With DFT (r2SCAN), we obtain for the point defect Sr_Hf in Co2HfSi2 (I4/mmm) (1 in 5) a density of states within about 0.4 eV of the Fermi level of 0.484 states/eV per atom.
Calculations on Hf2Zr2SO5 (P1) with MS-PBEl yield a density of states within about 0.4 eV of the Fermi level of 0.379 states/eV per atom.
With r²SCAN+rVV10, we obtain for a neutral Y vacancy in Y2CoZn (Fm-3m) (32-atom cell) a density of states within about 0.4 eV of the Fermi level of 0.726 states/eV per atom.
Calculations on the point defect Mn_Ru (site 3 of 3) in Ru6RhAl7 (P4/mmm) (16.7% Mn) with hybrid DFT (HSE06) yield a density of states within about 0.4 eV of the Fermi level of 0.391 states/eV per atom, a spin polarisation near the Fermi level of 12.60 %, a net spin moment of the cell of 2.711 μB and a largest spin moment on one atom of 3.707 μB.
Calculations on TiSe2 (P63/mmc) with TM yield a density of states within about 0.4 eV of the Fermi level of 0.462 states/eV per atom.
With r²SCAN+D3(BJ)-ATM+SOC, we obtain for the point defect Hf_Ti (site 2 of 2) in Ti3C2N (C2/m) (1 in 15) a density of states within about 0.4 eV of the Fermi level of 0.252 states/eV per atom.
With PBEsol+SOC, we obtain for Nb2CP (P63/mmc) a density of states within about 0.4 eV of the Fermi level of 0.338 states/eV per atom.
With optPBE-vdW, we obtain for the point defect Ag_Cu in CaRhCu4 (F-43m) (1 in 16) a density of states within about 0.4 eV of the Fermi level of 0.436 states/eV per atom.
With DFT-PBEsol, we obtain for NiCuSn2 (Pmma) a density of states within about 0.4 eV of the Fermi level of 0.501 states/eV per atom.
With hybrid DFT (HSE06), we obtain for a neutral N interstitial in TiNbZn2 (P4/mmm) (32-atom cell) a density of states within about 0.4 eV of the Fermi level of 0.438 states/eV per atom.
Calculations on the point defect O_N in SrLaRh2N2 (P-4m2) (1 in 8) with HSE12s yield a density of states within about 0.4 eV of the Fermi level of 0.347 states/eV per atom.
With DFT (r2SCAN), we obtain for the point defect In_Au in Be12Au (I4/mmm) (1 in 4) a density of states within about 0.4 eV of the Fermi level of 0.240 states/eV per atom.
Calculations on the point defect Ta_Hf (site 4 of 4) in Hf7C3 (R-3m) (1 in 28) with DFT (r2SCAN) yield a density of states within about 0.4 eV of the Fermi level of 0.549 states/eV per atom.
With hybrid DFT (HSE06), we obtain for the point defect Al_Ge in Co2Ge (P4/nmm) (1 in 8) a density of states within about 0.4 eV of the Fermi level of 0.269 states/eV per atom, a spin polarisation near the Fermi level of 18.30 %, a net spin moment of the cell of 28.06 μB and a largest spin moment on one atom of 2.065 μB.
With HSE12s, we obtain for the point defect Ge_Si (next to 6 Hf, 2 Pd and 1 Si) in Hf3Pd4Si4 (Immm) (25% Ge) a density of states within about 0.4 eV of the Fermi level of 0.237 states/eV per atom.
Calculations on the point defect Se_i⁰ in Pt3TeS2Se3 (P3m1) (36-atom cell) with rVV10 yield a density of states within about 0.4 eV of the Fermi level of 0.287 states/eV per atom.
Calculations on Nb3CN2 (Immm) with WC yield a density of states within about 0.4 eV of the Fermi level of 0.405 states/eV per atom.
Calculations on the point defect Cd_Ga in Mg4RhGa (I4/mcm) (1 in 4) with DFT-PBEsol yield a density of states within about 0.4 eV of the Fermi level of 0.399 states/eV per atom.
With r²SCAN+rVV10, we obtain for the point defect Pt_Ti (site 1 of 2) in Ni3Ti-type TiPd3 (1 in 12) a density of states within about 0.4 eV of the Fermi level of 0.380 states/eV per atom.
Calculations on the point defect Cu_Au (next to 3 Au and 4 In) in Au3In4Bi3 (P3m1) (1 in 9) with HISS yield a density of states within about 0.4 eV of the Fermi level of 0.340 states/eV per atom.
With BLYP, we obtain for Cu5PdAu6In4 (Fmmm) (remark: doubtful) a density of states within about 0.4 eV of the Fermi level of 0.336 states/eV per atom.
Calculations on the point defect Al_Cu⁰ in Cu3Al (P63/mmc) (24-atom cell) with DFT (LDA) yield a density of states within about 0.4 eV of the Fermi level of 0.294 states/eV per atom.
Calculations on Y4PdAg2Ga (R-3m) with hybrid DFT (HSE06) yield a density of states within about 0.4 eV of the Fermi level of 0.524 states/eV per atom.
With hybrid DFT (HSE06), we obtain for the point defect Cu_Co in L12 TaCo3 (1 in 24) a density of states within about 0.4 eV of the Fermi level of 0.365 states/eV per atom.
With mBEEF, we obtain for W2Ru3Ir3 (P-6m2) a density of states within about 0.4 eV of the Fermi level of 0.523 states/eV per atom.
Calculations on CaPdAs2 (P21/m) with DFT (r2SCAN) yield a density of states within about 0.4 eV of the Fermi level of 0.329 states/eV per atom.
Calculations on HfTe3 (P21/m) with MGGAC yield a density of states within about 0.4 eV of the Fermi level of 0.246 states/eV per atom.
Calculations on the point defect Mg_In in Ti3In (Pm-3n) (1 in 8) with r²SCAN+SOC yield a density of states within about 0.4 eV of the Fermi level of 1.341 states/eV per atom.
With hybrid DFT (HSE06), we obtain for Sr substituting for Ba (16-fold site) in Ba5Al6 (P-6m2) (1 in 15) a density of states within about 0.4 eV of the Fermi level of 0.563 states/eV per atom.
With HISS, we obtain for Au2Ag (I4/mmm) a density of states within about 0.4 eV of the Fermi level of 0.230 states/eV per atom.
Calculations on the point defect Fe_Ni⁰ in FePtPdNi (I-4m2) (32-atom cell) with DFT (r2SCAN) yield a density of states within about 0.4 eV of the Fermi level of 0.708 states/eV per atom, a spin polarisation near the Fermi level of -61.40 %, a net spin moment of the cell of 41.35 μB and a largest spin moment on one atom of 3.438 μB.
Calculations on the point defect In_Sn⁰ in Sr2InSn (Fm-3m) (32-atom cell) with DFT-PBEsol yield a density of states within about 0.4 eV of the Fermi level of 0.569 states/eV per atom.